First-principles data

Task: estimate the optB88-vdW result for Zr3C2N in I4/mmm, #139.
Answer: density of states within about 0.2 eV of the Fermi energy 0.231 states/eV per atom

Q: What does LDA give for TiTa5 in C2/m?
A: The density of states within about 0.2 eV of the Fermi energy is 1.539 states/eV per atom.

Q: What does PBEsol+D3(BJ)-ATM give for Heusler HfPd2Sn in Fm-3m?
A: The density of states within about 0.2 eV of the Fermi energy is 0.393 states/eV per atom and the average Fermi velocity is 5.302 10⁵ m/s.

Q: What does r2SCAN give for NiMn in R-3m?
A: The density of states within about 0.2 eV of the Fermi energy is 1.201 states/eV per atom, the average Fermi velocity is 2.145 10⁵ m/s, the spin polarization P close to the Fermi level is -50.22 % and the largest single-site spin moment (m_max) is 3.419 μ_B.

Task: estimate the GFN1-xTB (tight binding) result for CGeSi8 in R3m, #160.
Answer: density of states within about 0.2 eV of the Fermi energy 0.049 states/eV per atom

Task: estimate the PBEsol result for AgCuZnAl in P4mm, #99.
Answer: density of states within about 0.2 eV of the Fermi energy 0.184 states/eV per atom, average Fermi velocity 11.34 10⁵ m/s, modulus of rigidity (Hill average) 37.49 GPa, isotropic Young's modulus in the Voigt–Reuss–Hill (VRH) scheme 102.1 GPa, single-crystal elastic constant C11 150.8 GPa and single-crystal elastic constant C12 109.2 GPa

Task: estimate the WC result for CaHfAu2 in P4/mmm, #123.
Answer: density of states within about 0.2 eV of the Fermi energy 0.803 states/eV per atom and average Fermi velocity 3.780 10⁵ m/s

Task: estimate the N12-SX result for La4Pd2Zn2BC in I4/mmm.
Answer: density of states within about 0.2 eV of the Fermi energy 0.443 states/eV per atom

Q: What does r2SCAN give for La3ZnCd2 in P4/mmm (on the lattice of La3ZnIn2)?
A: The density of states within about 0.2 eV of the Fermi energy is 1.067 states/eV per atom, the Drude plasma energy ħω_p averaged over directions is 3.457 eV, the in-plane Drude plasma frequency is 3.415 eV, the c-axis Drude plasma frequency is 3.540 eV, the ρ × λ (directional average) is 16.61 10⁻¹⁶ Ω m² and the resistivity–mean free path product in the basal plane is 16.43 10⁻¹⁶ Ω m².

Task: estimate the OFR2 result for NiCu2Sn4 in C2/m (+2% uniaxial strain along [001]).
Answer: density of states within about 0.2 eV of the Fermi energy 0.366 states/eV per atom

Task: estimate the r2SCAN result for Hf2CSe in R-3m.
Answer: density of states within about 0.2 eV of the Fermi energy 0.282 states/eV per atom, average Fermi velocity 3.638 10⁵ m/s, Drude plasma energy ħω_p averaged over directions 2.515 eV, in-plane Drude plasma frequency 3.006 eV and resistivity–mean free path product in the basal plane 25.84 10⁻¹⁶ Ω m²

Q: What does rev-vdW-DF2 give for CuSbSe in Pmn21, #31?
A: The density of states within about 0.2 eV of the Fermi energy is 0.337 states/eV per atom.

Q: What does TM give for TiIn in P4/mmm, #123 (on the lattice of MnIn)?
A: The density of states within about 0.2 eV of the Fermi energy is 0.686 states/eV per atom and the average Fermi velocity is 4.011 10⁵ m/s.

Q: What does rMGGAC give for TaMo7 in P4/mmm, #123?
A: The density of states within about 0.2 eV of the Fermi energy is 0.486 states/eV per atom.

Task: estimate the r2SCAN result for TiTa3Nb2C3 in P3m1, #156.
Answer: density of states within about 0.2 eV of the Fermi energy 0.453 states/eV per atom

Task: estimate the WC result for Nb2PbC in P63/mmc, #194.
Answer: density of states within about 0.2 eV of the Fermi energy 0.453 states/eV per atom

Task: estimate the r2SCAN result for Ta4Ga2CN in P-3m1 (on the lattice of Ta4Al2CN).
Answer: density of states within about 0.2 eV of the Fermi energy 0.291 states/eV per atom

Q: What does r2SCAN give for Ni3Si2 in R-3m?
A: The density of states within about 0.2 eV of the Fermi energy is 0.527 states/eV per atom.

Q: What does MS2 give for Pb2CGe in I-42d, #122?
A: The density of states within about 0.2 eV of the Fermi energy is 0.114 states/eV per atom.

Q: What does HSE06 give for BaRhAg2 in R3m?
A: The density of states within about 0.2 eV of the Fermi energy is 0.355 states/eV per atom and the average Fermi velocity is 7.749 10⁵ m/s.

Task: estimate the r2SCAN+D3(BJ)+SOC result for ZrTi2AgN in P4/mmm, #123 (-1% uniaxial strain along [110]).
Answer: density of states within about 0.2 eV of the Fermi energy 0.793 states/eV per atom, strain-induced change in total energy 1.202 meV per atom and applied uniaxial stress (σ > 0 for tension) -2.493 GPa

Task: estimate the r2SCAN result for MnIn2 in P4/mmm, #123.
Answer: density of states within about 0.2 eV of the Fermi energy 0.523 states/eV per atom, average Fermi velocity 6.776 10⁵ m/s, spin polarization P close to the Fermi level -23.01 % and largest single-site spin moment (m_max) 3.770 μ_B

Task: estimate the SCAN result for CaYIr2Ga in Imm2, #44 (+1.5% shear strain between [001] and [100]).
Answer: density of states within about 0.2 eV of the Fermi energy 0.522 states/eV per atom

Q: What does WC give for AgGa2Ge in P4/mmm, #123 (on the lattice of MgGa2Ge)?
A: The density of states within about 0.2 eV of the Fermi energy is 0.337 states/eV per atom.

Task: estimate the PBEsol result for V2Sn in I4/mmm, #139.
Answer: density of states within about 0.2 eV of the Fermi energy 0.674 states/eV per atom, average Fermi velocity 3.270 10⁵ m/s, modulus of rigidity (Hill average) 81.61 GPa, isotropic Young's modulus in the Voigt–Reuss–Hill (VRH) scheme 209.6 GPa, single-crystal elastic constant C11 246.7 GPa and single-crystal elastic constant C12 134.3 GPa

Task: estimate the SCAN+rVV10 result for SrZn2P in I-4m2, #119.
Answer: density of states within about 0.2 eV of the Fermi energy 0.319 states/eV per atom and average Fermi velocity 5.959 10⁵ m/s

Task: estimate the PBEsol+D3(BJ) result for GaS in P63/mmc, #194.
Answer: density of states within about 0.2 eV of the Fermi energy 0.268 states/eV per atom, average Fermi velocity 8.717 10⁵ m/s and E − E(R3m) 205.0 meV per atom

Task: estimate the optB88-vdW result for AgInSe2 in R-3m (+1.5% biaxial strain in the (11-20) plane).
Answer: density of states within about 0.2 eV of the Fermi energy 0.332 states/eV per atom and average Fermi velocity 3.770 10⁵ m/s

Task: estimate the PBEsol result for Sr2Ni2Ru2Si3Ge in C2.
Answer: density of states within about 0.2 eV of the Fermi energy 0.395 states/eV per atom

Q: What does HSE06 give for KRh2P2 in I4/mmm, #139?
A: The density of states within about 0.2 eV of the Fermi energy is 0.225 states/eV per atom.

Q: What does HISS give for MgRuGa in Pmmm, #47?
A: The density of states within about 0.2 eV of the Fermi energy is 0.287 states/eV per atom and the average Fermi velocity is 7.861 10⁵ m/s.

Q: What does HSE06 give for Ga4AlN4As in Imm2, #44?
A: The density of states within about 0.2 eV of the Fermi energy is 0.046 states/eV per atom.